Calculated properties

Al₂CuNi (P4/mmm, tetragonal), (110) face, t_film = 8.2 Å; DFT (PBE); DOS near EF (about ±0.2 eV): 0.368 states/eV per atom